Calculated properties

HSE06 on r2SCAN geometries predicts that the 24 Ga atoms in amorphous In-Ga-Zn-O (In:Ga:Zn = 3:2:1) (pristine, quenched model 7) (remark: such values missed their lab check; a learned potential made the glass) has an overall mean magnitude of the ⁷¹Ga NMR quadrupolar coupling C_Q of 16.6 MHz, a ⁷¹Ga QCC C_Q (mean magnitude over the 14 atoms with oxygen coordination number 4) of 17.2 MHz and a ⁷¹Ga QCC C_Q (mean magnitude over the 10 atoms with oxygen coordination number 5) of 15.8 MHz.